dissociation of gaseous RuO(OH)2 into RuO(OH) and OH by PBE0-D3(BJ)//ωB97X-D3(BJ) (remark: not checked against measurements; a ground state's spin is unsure) -> bond cleavage energy at 0 K 3.50 eV
the gas-phase dissociation TeMeBr → TeBr + CH3 by B2GP-PLYP-D3(BJ)//ωB97X-D3(BJ) (remark: not checked against measurements) -> bond cleavage energy at 0 K 2.13 eV
gas-phase dissociation SiMe2(SiH3) → SiMe2 + SiH3 by r2SCAN-D4//ωB97X-D3(BJ) (remark: not checked against measurements) -> bond cleavage energy at 0 K 2.46 eV
gas-phase dissociation Si(CH2Ph)Cl3 → SiCl3 + CH2Ph by ωB97M-V//ωB97X-D3(BJ) (remark: not checked against measurements) -> bond cleavage energy at 0 K 3.54 eV
gas-phase dissociation AlCpH → AlCp + H by PBE0-D3(BJ)//ωB97X-D3(BJ) (remark: not checked against measurements) -> bond cleavage energy at 0 K 1.20 eV
gas-phase dissociation MoO2EtCl → MoO2Cl + C2H5 by PBE0-D3(BJ)//ωB97X-D3(BJ) (remark: not checked against measurements) -> bond cleavage energy at 0 K 2.81 eV
dissociation of gaseous W(CO)4(NH3) into W(CO)3(NH3) and CO by ωB97M-V//ωB97X-D3(BJ) (remark: not checked against measurements) -> bond cleavage energy at 0 K 1.72 eV
dissociation of gaseous ZrF(OH)2 into ZrF(OH) and OH by ωB97M-V//ωB97X-D3(BJ) (remark: not checked against measurements; a ground state's spin is unsure) -> bond cleavage energy at 0 K 5.75 eV
the gas-phase dissociation InCl2(NMe2) → InCl2 + NMe2 by B2GP-PLYP-D3(BJ)//ωB97X-D3(BJ) (remark: not checked against measurements) -> bond cleavage energy at 0 K 2.41 eV
the gas-phase dissociation IrMe(CO) → IrMe + CO by ωB97M-V//ωB97X-D3(BJ) (remark: not checked against measurements; unsure, as CCSD(T) disagrees; includes a large, rough spin-orbit shift) -> bond cleavage energy at 0 K 1.88 eV
gas-phase dissociation P(tBu)Cl2 → P(tBu)Cl + Cl by B2GP-PLYP-D3(BJ)//ωB97X-D3(BJ) (remark: not checked against measurements) -> bond cleavage energy at 0 K 3.41 eV
gas-phase dissociation GaMe3(PH3) → GaMe2(PH3) + CH3 by r2SCAN-D4//ωB97X-D3(BJ) (remark: not checked against measurements) -> bond cleavage energy at 0 K 2.91 eV
gas-phase MgO homolysis to Mg and O by r2SCAN-D4//ωB97X-D3(BJ) (remark: not checked against measurements) -> bond cleavage energy at 0 K 2.61 eV
reaction Mo(O2CH)(g) → Mo(g) + O2CH(g) by ωB97M-V//ωB97X-D3(BJ) (remark: not checked against measurements) -> bond cleavage energy at 0 K 3.80 eV
removal of one sulfur atom from an isolated PbS2 molecule to leave PbS by PBE0-D3(BJ)//ωB97X-D3(BJ) (remark: not checked against measurements) -> bond cleavage energy at 0 K 1.87 eV
dissociation of gaseous Pd(CO)3 into Pd(CO)2 and CO by ωB97M-V//ωB97X-D3(BJ) (remark: not checked against measurements) -> bond cleavage energy at 0 K 0.64 eV
removal of one iodine atom from an isolated MnI3 molecule to leave MnI2 by ωB97M-V//ωB97X-D3(BJ) (remark: not checked against measurements; spin-contaminated) -> bond cleavage energy at 0 K 0.72 eV
gas-phase dissociation SiCl2(SMe) → SiCl2 + SMe by CCSD(T)//ωB97X-D3(BJ) (remark: not checked against measurements) -> bond cleavage energy at 0 K 1.88 eV
removal of one chlorine atom from an isolated SiFCl3 molecule to leave SiFCl2 by B2GP-PLYP-D3(BJ)//ωB97X-D3(BJ) (remark: not checked against measurements) -> bond cleavage energy at 0 K 4.72 eV
dissociation of gaseous CuCl(N2) into CuCl and N2 by ωB97M-V//ωB97X-D3(BJ) (remark: not checked against measurements) -> bond cleavage energy at 0 K 0.95 eV
removal of one bromine atom from an isolated CFBr2 molecule to leave CFBr by CCSD(T)//ωB97X-D3(BJ) (remark: not checked against measurements) -> bond cleavage energy at 0 K 1.83 eV
removal of one chlorine atom from an isolated BCl3 molecule to leave BCl2 by CCSD(T)//ωB97X-D3(BJ) (remark: not checked against measurements) -> bond cleavage energy at 0 K 5.04 eV
gas-phase dissociation Nb(NtBu)H2 → NbH2 + NtBu by ωB97M-V//ωB97X-D3(BJ) (remark: not checked against measurements; unsure, as CCSD(T) disagrees) -> bond cleavage energy at 0 K 5.52 eV
the gas-phase dissociation Ru(CO)3(PF3) → Ru(CO)3 + PF3 by PBE0-D3(BJ)//ωB97X-D3(BJ) (remark: not checked against measurements) -> bond cleavage energy at 0 K 1.75 eV